Relaxed structures from a DFT study of Ir(MeCp)(chd) adsorbed on Ir(100)

They can include metastable forms and reference structures, such as a clean host or a free molecule. Learned potentials proposed many of the starting structures, and made any amorphous part.

A slab (C12H15Ir126), relaxed in rev-vdW-DF2 with the first 75 atoms held:
153
Lattice="13.643 0 0 0 13.643 0 0 0 30" pbc="T T F"
Ir 0 0 6
Ir 2.729 0 6
Ir 5.457 0 6
Ir 8.186 0 6
Ir 10.914 0 6
Ir 0 2.729 6
Ir 2.729 2.729 6
Ir 5.457 2.729 6
Ir 8.186 2.729 6
Ir 10.914 2.729 6
Ir 0 5.457 6
Ir 2.729 5.457 6
Ir 5.457 5.457 6
Ir 8.186 5.457 6
Ir 10.914 5.457 6
Ir 0 8.186 6
Ir 2.729 8.186 6
Ir 5.457 8.186 6
Ir 8.186 8.186 6
Ir 10.914 8.186 6
Ir 0 10.914 6
Ir 2.729 10.914 6
Ir 5.457 10.914 6
Ir 8.186 10.914 6
Ir 10.914 10.914 6
Ir 1.364 1.364 7.929
Ir 4.093 1.364 7.929
Ir 6.822 1.364 7.929
Ir 9.55 1.364 7.929
Ir 12.279 1.364 7.929
Ir 1.364 4.093 7.929
Ir 4.093 4.093 7.929
Ir 6.822 4.093 7.929
Ir 9.55 4.093 7.929
Ir 12.279 4.093 7.929
Ir 1.364 6.822 7.929
Ir 4.093 6.822 7.929
Ir 6.822 6.822 7.929
Ir 9.55 6.822 7.929
Ir 12.279 6.822 7.929
Ir 1.364 9.55 7.929
Ir 4.093 9.55 7.929
Ir 6.822 9.55 7.929
Ir 9.55 9.55 7.929
Ir 12.279 9.55 7.929
Ir 1.364 12.279 7.929
Ir 4.093 12.279 7.929
Ir 6.822 12.279 7.929
Ir 9.55 12.279 7.929
Ir 12.279 12.279 7.929
Ir 0 0 9.859
Ir 2.729 0 9.859
Ir 5.457 0 9.859
Ir 8.186 0 9.859
Ir 10.914 0 9.859
Ir 0 2.729 9.859
Ir 2.729 2.729 9.859
Ir 5.457 2.729 9.859
Ir 8.186 2.729 9.859
Ir 10.914 2.729 9.859
Ir 0 5.457 9.859
Ir 2.729 5.457 9.859
Ir 5.457 5.457 9.859
Ir 8.186 5.457 9.859
Ir 10.914 5.457 9.859
Ir 0 8.186 9.859
Ir 2.729 8.186 9.859
Ir 5.457 8.186 9.859
Ir 8.186 8.186 9.859
Ir 10.914 8.186 9.859
Ir 0 10.914 9.859
Ir 2.729 10.914 9.859
Ir 5.457 10.914 9.859
Ir 8.186 10.914 9.859
Ir 10.914 10.914 9.859
Ir 1.366 1.363 11.812
Ir 4.092 1.363 11.812
Ir 6.818 1.364 11.808
Ir 9.551 1.362 11.807
Ir 12.281 1.364 11.81
Ir 1.365 4.089 11.81
Ir 4.093 4.089 11.809
Ir 6.819 4.092 11.821
Ir 9.552 4.089 11.815
Ir 12.276 4.096 11.823
Ir 1.362 6.82 11.809
Ir 4.09 6.822 11.807
Ir 6.819 6.822 11.817
Ir 9.559 6.825 11.813
Ir 12.274 6.816 11.825
Ir 6.827 9.544 11.827
Ir 1.369 9.557 11.807
Ir 4.094 9.553 11.81
Ir 9.543 9.554 11.813
Ir 12.281 9.554 11.803
Ir 1.365 12.28 11.814
Ir 4.093 12.28 11.813
Ir 6.818 12.277 11.811
Ir 9.55 12.279 11.808
Ir 12.285 12.282 11.808
Ir 0.001 0.002 13.631
Ir 2.729 0 13.631
Ir 5.457 0 13.632
Ir 8.185 0 13.628
Ir 10.916 -0.001 13.628
Ir 0 2.728 13.632
Ir 2.729 2.727 13.632
Ir 5.457 2.728 13.633
Ir 8.187 2.709 13.628
Ir 10.913 2.712 13.631
Ir 0.016 5.452 13.631
Ir 2.727 5.456 13.629
Ir 5.437 5.458 13.631
Ir 8.19 5.455 13.648
Ir 0.012 8.19 13.625
Ir 2.726 8.187 13.629
Ir 5.438 8.182 13.632
Ir 10.943 8.222 13.628
Ir 0 10.915 13.63
Ir 2.73 10.915 13.632
Ir 5.458 10.914 13.634
Ir 8.188 10.932 13.635
Ir 10.915 10.927 13.627
Ir 10.91 5.459 13.695
Ir 8.192 8.189 13.678
C 8.742 5.904 15.681
C 10.222 5.675 15.842
C 8.537 7.389 15.833
H 12.892 7.203 15.921
H 7.568 7.832 16.095
H 10.564 4.716 16.248
H 8.039 5.213 16.179
C 9.826 7.983 16.207
C 10.798 6.932 16.371
H 10 9.046 16.369
C 12.218 7.12 16.798
H 12.563 6.258 17.39
H 12.332 8.038 17.391
Ir 9.221 6.742 17.94
H 6.784 7.735 18.863
C 7.771 7.538 19.294
H 8.256 9.609 19.506
H 7.328 5.358 19.559
C 8.058 6.165 19.626
H 11.362 6.911 19.691
C 10.282 7.089 19.736
C 9.452 5.915 19.87
H 9.842 4.905 20.006
H 10.494 9.21 19.966
C 8.376 8.68 20.083
C 9.864 8.403 20.368
H 7.803 8.819 21.017
H 10.066 8.362 21.453

A slab (C12H15Ir126), relaxed in rev-vdW-DF2 with the first 75 atoms held:
153
Lattice="13.643 0 0 0 13.643 0 0 0 30" pbc="T T F"
Ir 0 0 6
Ir 2.729 0 6
Ir 5.457 0 6
Ir 8.186 0 6
Ir 10.914 0 6
Ir 0 2.729 6
Ir 2.729 2.729 6
Ir 5.457 2.729 6
Ir 8.186 2.729 6
Ir 10.914 2.729 6
Ir 0 5.457 6
Ir 2.729 5.457 6
Ir 5.457 5.457 6
Ir 8.186 5.457 6
Ir 10.914 5.457 6
Ir 0 8.186 6
Ir 2.729 8.186 6
Ir 5.457 8.186 6
Ir 8.186 8.186 6
Ir 10.914 8.186 6
Ir 0 10.914 6
Ir 2.729 10.914 6
Ir 5.457 10.914 6
Ir 8.186 10.914 6
Ir 10.914 10.914 6
Ir 1.364 1.364 7.929
Ir 4.093 1.364 7.929
Ir 6.822 1.364 7.929
Ir 9.55 1.364 7.929
Ir 12.279 1.364 7.929
Ir 1.364 4.093 7.929
Ir 4.093 4.093 7.929
Ir 6.822 4.093 7.929
Ir 9.55 4.093 7.929
Ir 12.279 4.093 7.929
Ir 1.364 6.822 7.929
Ir 4.093 6.822 7.929
Ir 6.822 6.822 7.929
Ir 9.55 6.822 7.929
Ir 12.279 6.822 7.929
Ir 1.364 9.55 7.929
Ir 4.093 9.55 7.929
Ir 6.822 9.55 7.929
Ir 9.55 9.55 7.929
Ir 12.279 9.55 7.929
Ir 1.364 12.279 7.929
Ir 4.093 12.279 7.929
Ir 6.822 12.279 7.929
Ir 9.55 12.279 7.929
Ir 12.279 12.279 7.929
Ir 0 0 9.859
Ir 2.729 0 9.859
Ir 5.457 0 9.859
Ir 8.186 0 9.859
Ir 10.914 0 9.859
Ir 0 2.729 9.859
Ir 2.729 2.729 9.859
Ir 5.457 2.729 9.859
Ir 8.186 2.729 9.859
Ir 10.914 2.729 9.859
Ir 0 5.457 9.859
Ir 2.729 5.457 9.859
Ir 5.457 5.457 9.859
Ir 8.186 5.457 9.859
Ir 10.914 5.457 9.859
Ir 0 8.186 9.859
Ir 2.729 8.186 9.859
Ir 5.457 8.186 9.859
Ir 8.186 8.186 9.859
Ir 10.914 8.186 9.859
Ir 0 10.914 9.859
Ir 2.729 10.914 9.859
Ir 5.457 10.914 9.859
Ir 8.186 10.914 9.859
Ir 10.914 10.914 9.859
Ir 4.093 1.341 11.843
Ir 1.374 1.355 11.828
Ir 6.811 1.356 11.829
Ir 9.549 1.363 11.813
Ir 12.28 1.362 11.813
Ir 1.352 4.1 11.793
Ir 4.093 4.079 11.804
Ir 6.834 4.1 11.793
Ir 9.552 4.092 11.809
Ir 12.276 4.092 11.809
Ir 1.356 6.82 11.803
Ir 4.093 6.813 11.799
Ir 6.83 6.82 11.802
Ir 9.553 6.818 11.81
Ir 12.276 6.819 11.81
Ir 1.359 9.546 11.814
Ir 4.093 9.536 11.803
Ir 6.823 9.549 11.818
Ir 9.551 9.546 11.804
Ir 12.277 9.545 11.804
Ir 1.359 12.281 11.822
Ir 4.093 12.31 11.837
Ir 6.827 12.282 11.823
Ir 9.55 12.28 11.807
Ir 12.28 12.28 11.808
Ir 0.002 2.732 13.624
Ir 8.184 2.733 13.625
Ir 10.915 2.727 13.629
Ir 2.705 2.755 13.635
Ir 5.48 2.757 13.637
Ir 0.001 5.455 13.63
Ir 2.725 5.451 13.614
Ir 5.46 5.451 13.614
Ir 8.184 5.456 13.63
Ir 10.914 5.455 13.629
Ir 2.727 8.16 13.618
Ir 5.457 8.157 13.618
Ir 8.187 8.185 13.628
Ir 10.914 8.185 13.629
Ir 13.641 8.184 13.629
Ir 2.735 10.895 13.632
Ir 5.448 10.896 13.641
Ir 8.207 10.91 13.628
Ir 10.914 10.913 13.626
Ir 13.622 10.909 13.628
Ir 8.194 13.64 13.636
Ir 10.915 13.641 13.63
Ir 13.635 13.64 13.637
Ir 2.713 13.623 13.834
Ir 5.474 13.63 13.831
Ir 4.092 1.585 15.561
C 3.355 11.15 15.626
C 4.87 11.131 15.662
C 2.917 12.572 15.793
C 5.294 12.573 15.78
H 2.785 4.069 16.213
H 5.348 4.086 16.23
H 2.842 10.382 16.222
H 1.947 12.726 16.279
H 6.265 12.732 16.264
H 5.173 9.109 16.387
C 4.108 13.297 16.351
H 6.612 10.153 16.523
C 5.516 10.134 16.603
C 3.352 3.288 16.727
C 4.785 3.298 16.737
H 1.686 1.969 17.089
H 6.464 2.005 17.133
C 2.754 2.115 17.282
C 5.391 2.136 17.305
H 4.115 13.291 17.452
H 5.235 10.376 17.646
C 3.292 1.58 18.591
C 4.836 1.599 18.608
H 2.902 0.567 18.773
H 5.246 0.598 18.809
H 2.883 2.204 19.405
H 5.211 2.241 19.424

A slab (C12H15Ir126), relaxed in rev-vdW-DF2 with the first 75 atoms held:
153
Lattice="13.643 0 0 0 13.643 0 0 0 30" pbc="T T F"
Ir 0 0 6
Ir 2.729 0 6
Ir 5.457 0 6
Ir 8.186 0 6
Ir 10.914 0 6
Ir 0 2.729 6
Ir 2.729 2.729 6
Ir 5.457 2.729 6
Ir 8.186 2.729 6
Ir 10.914 2.729 6
Ir 0 5.457 6
Ir 2.729 5.457 6
Ir 5.457 5.457 6
Ir 8.186 5.457 6
Ir 10.914 5.457 6
Ir 0 8.186 6
Ir 2.729 8.186 6
Ir 5.457 8.186 6
Ir 8.186 8.186 6
Ir 10.914 8.186 6
Ir 0 10.914 6
Ir 2.729 10.914 6
Ir 5.457 10.914 6
Ir 8.186 10.914 6
Ir 10.914 10.914 6
Ir 1.364 1.364 7.929
Ir 4.093 1.364 7.929
Ir 6.822 1.364 7.929
Ir 9.55 1.364 7.929
Ir 12.279 1.364 7.929
Ir 1.364 4.093 7.929
Ir 4.093 4.093 7.929
Ir 6.822 4.093 7.929
Ir 9.55 4.093 7.929
Ir 12.279 4.093 7.929
Ir 1.364 6.822 7.929
Ir 4.093 6.822 7.929
Ir 6.822 6.822 7.929
Ir 9.55 6.822 7.929
Ir 12.279 6.822 7.929
Ir 1.364 9.55 7.929
Ir 4.093 9.55 7.929
Ir 6.822 9.55 7.929
Ir 9.55 9.55 7.929
Ir 12.279 9.55 7.929
Ir 1.364 12.279 7.929
Ir 4.093 12.279 7.929
Ir 6.822 12.279 7.929
Ir 9.55 12.279 7.929
Ir 12.279 12.279 7.929
Ir 0 0 9.859
Ir 2.729 0 9.859
Ir 5.457 0 9.859
Ir 8.186 0 9.859
Ir 10.914 0 9.859
Ir 0 2.729 9.859
Ir 2.729 2.729 9.859
Ir 5.457 2.729 9.859
Ir 8.186 2.729 9.859
Ir 10.914 2.729 9.859
Ir 0 5.457 9.859
Ir 2.729 5.457 9.859
Ir 5.457 5.457 9.859
Ir 8.186 5.457 9.859
Ir 10.914 5.457 9.859
Ir 0 8.186 9.859
Ir 2.729 8.186 9.859
Ir 5.457 8.186 9.859
Ir 8.186 8.186 9.859
Ir 10.914 8.186 9.859
Ir 0 10.914 9.859
Ir 2.729 10.914 9.859
Ir 5.457 10.914 9.859
Ir 8.186 10.914 9.859
Ir 10.914 10.914 9.859
Ir 1.362 1.366 11.812
Ir 4.086 1.369 11.804
Ir 6.822 1.361 11.807
Ir 9.556 1.369 11.806
Ir 12.281 1.366 11.812
Ir 1.363 4.093 11.813
Ir 4.09 4.095 11.81
Ir 6.822 4.089 11.807
Ir 9.553 4.095 11.81
Ir 12.28 4.093 11.812
Ir 1.365 6.817 11.809
Ir 4.096 6.823 11.824
Ir 6.822 6.817 11.815
Ir 9.55 6.819 11.822
Ir 12.279 6.818 11.809
Ir 1.362 9.549 11.806
Ir 4.088 9.548 11.813
Ir 9.556 9.549 11.813
Ir 6.821 9.562 11.81
Ir 12.28 9.55 11.807
Ir 1.362 12.284 11.808
Ir 4.093 12.276 11.815
Ir 6.821 12.269 11.84
Ir 9.55 12.279 11.817
Ir 12.28 12.283 11.809
Ir 0 0.001 13.631
Ir 2.728 0.001 13.631
Ir 5.447 0.021 13.625
Ir 8.194 0.02 13.627
Ir 10.915 0.002 13.63
Ir 0 2.729 13.631
Ir 2.728 2.729 13.631
Ir 5.456 2.726 13.628
Ir 8.187 2.727 13.629
Ir 10.916 2.729 13.631
Ir 5.46 5.436 13.633
Ir 8.184 5.439 13.632
Ir 0 5.457 13.632
Ir 2.728 5.458 13.634
Ir 10.915 5.458 13.633
Ir -0.001 8.184 13.629
Ir 2.709 8.188 13.633
Ir 10.931 8.186 13.631
Ir 0 10.916 13.627
Ir 2.706 10.913 13.628
Ir 10.935 10.914 13.629
Ir 5.457 8.189 13.661
Ir 8.181 8.198 13.657
Ir 5.425 10.924 13.677
Ir 8.213 10.912 13.686
C 6.11 8.771 15.708
C 7.624 8.81 15.658
H 6.828 13.097 15.832
C 5.633 10.178 15.907
C 8.001 10.255 15.851
H 5.563 7.902 16.112
H 8.188 8.038 16.209
H 4.608 10.415 16.199
H 8.98 10.506 16.271
C 6.798 10.987 16.285
C 6.764 12.417 16.709
H 5.829 12.651 17.238
H 7.621 12.65 17.359
Ir 6.65 9.437 17.844
H 5.293 7.176 18.792
C 5.605 8.144 19.199
H 3.613 8.915 19.294
H 6.701 11.637 19.537
H 7.695 7.429 19.557
C 6.987 8.259 19.579
C 6.375 10.593 19.597
H 4.294 11.093 19.702
C 7.416 9.617 19.796
C 4.524 8.929 19.912
H 8.464 9.869 19.965
C 4.987 10.376 20.167
H 4.264 8.415 20.855
H 4.999 10.612 21.246

A slab (C12H15Ir126), relaxed in rev-vdW-DF2 with the first 75 atoms held:
153
Lattice="13.643 0 0 0 13.643 0 0 0 30" pbc="T T F"
Ir 0 0 6
Ir 2.729 0 6
Ir 5.457 0 6
Ir 8.186 0 6
Ir 10.914 0 6
Ir 0 2.729 6
Ir 2.729 2.729 6
Ir 5.457 2.729 6
Ir 8.186 2.729 6
Ir 10.914 2.729 6
Ir 0 5.457 6
Ir 2.729 5.457 6
Ir 5.457 5.457 6
Ir 8.186 5.457 6
Ir 10.914 5.457 6
Ir 0 8.186 6
Ir 2.729 8.186 6
Ir 5.457 8.186 6
Ir 8.186 8.186 6
Ir 10.914 8.186 6
Ir 0 10.914 6
Ir 2.729 10.914 6
Ir 5.457 10.914 6
Ir 8.186 10.914 6
Ir 10.914 10.914 6
Ir 1.364 1.364 7.929
Ir 4.093 1.364 7.929
Ir 6.822 1.364 7.929
Ir 9.55 1.364 7.929
Ir 12.279 1.364 7.929
Ir 1.364 4.093 7.929
Ir 4.093 4.093 7.929
Ir 6.822 4.093 7.929
Ir 9.55 4.093 7.929
Ir 12.279 4.093 7.929
Ir 1.364 6.822 7.929
Ir 4.093 6.822 7.929
Ir 6.822 6.822 7.929
Ir 9.55 6.822 7.929
Ir 12.279 6.822 7.929
Ir 1.364 9.55 7.929
Ir 4.093 9.55 7.929
Ir 6.822 9.55 7.929
Ir 9.55 9.55 7.929
Ir 12.279 9.55 7.929
Ir 1.364 12.279 7.929
Ir 4.093 12.279 7.929
Ir 6.822 12.279 7.929
Ir 9.55 12.279 7.929
Ir 12.279 12.279 7.929
Ir 0 0 9.859
Ir 2.729 0 9.859
Ir 5.457 0 9.859
Ir 8.186 0 9.859
Ir 10.914 0 9.859
Ir 0 2.729 9.859
Ir 2.729 2.729 9.859
Ir 5.457 2.729 9.859
Ir 8.186 2.729 9.859
Ir 10.914 2.729 9.859
Ir 0 5.457 9.859
Ir 2.729 5.457 9.859
Ir 5.457 5.457 9.859
Ir 8.186 5.457 9.859
Ir 10.914 5.457 9.859
Ir 0 8.186 9.859
Ir 2.729 8.186 9.859
Ir 5.457 8.186 9.859
Ir 8.186 8.186 9.859
Ir 10.914 8.186 9.859
Ir 0 10.914 9.859
Ir 2.729 10.914 9.859
Ir 5.457 10.914 9.859
Ir 8.186 10.914 9.859
Ir 10.914 10.914 9.859
Ir 1.363 1.358 11.813
Ir 4.093 1.364 11.824
Ir 6.822 1.361 11.808
Ir 9.547 1.358 11.806
Ir 12.276 1.365 11.819
Ir 1.361 4.097 11.811
Ir 4.099 4.094 11.813
Ir 6.826 4.093 11.805
Ir 9.551 4.091 11.805
Ir 12.283 4.091 11.828
Ir 1.366 6.816 11.831
Ir 4.091 6.823 11.819
Ir 6.822 6.825 11.809
Ir 9.549 6.829 11.805
Ir 12.29 6.811 11.824
Ir 1.366 9.549 11.805
Ir 4.1 9.553 11.805
Ir 6.823 9.551 11.812
Ir 9.549 9.551 11.812
Ir 12.271 9.551 11.804
Ir 1.364 12.274 11.805
Ir 4.096 12.279 11.809
Ir 6.823 12.277 11.811
Ir 9.549 12.277 11.812
Ir 12.275 12.279 11.809
Ir 5.457 0 13.631
Ir 8.185 -0.001 13.631
Ir 10.913 0.001 13.632
Ir 5.475 2.729 13.629
Ir 8.186 2.727 13.628
Ir 10.892 2.726 13.632
Ir 5.479 5.456 13.627
Ir 8.186 5.458 13.626
Ir 10.883 5.458 13.626
Ir -0.001 8.218 13.627
Ir 2.732 8.21 13.632
Ir 5.457 8.188 13.632
Ir 8.186 8.186 13.631
Ir 10.914 8.186 13.632
Ir -0.001 10.914 13.626
Ir 2.73 10.914 13.628
Ir 5.458 10.915 13.631
Ir 8.185 10.915 13.631
Ir 10.914 10.914 13.631
Ir 0 13.623 13.628
Ir 2.728 13.625 13.629
Ir 0.007 2.699 13.678
Ir 2.715 2.739 13.663
Ir 2.767 5.452 13.682
Ir 13.597 5.498 13.705
C 0.679 3.076 15.715
C 2.187 3.247 15.689
C 2.425 4.741 15.727
C 0.049 4.421 15.835
C 1.117 5.441 15.815
H 0.995 6.521 15.919
H 12.621 4.596 15.955
H 0.263 2.231 16.278
H 3.302 5.129 16.261
H 2.794 1.316 16.478
H 4.08 2.546 16.496
C 3.002 2.384 16.642
H 2.746 2.634 17.691
Ir 0.87 4.693 17.86
H 11.714 6.347 18.701
H 13.514 7.804 18.687
H 2.156 6.888 18.923
H 12.114 3.92 18.998
C 12.909 4.644 19.209
C 1.286 6.271 19.171
C 12.446 6.065 19.473
C 0.005 7.031 19.459
C 0.446 4.127 19.871
C 1.558 5.019 19.85
H 0.547 3.095 20.211
H 2.551 4.708 20.179
H 11.908 6.097 20.437
H 0.109 7.566 20.42
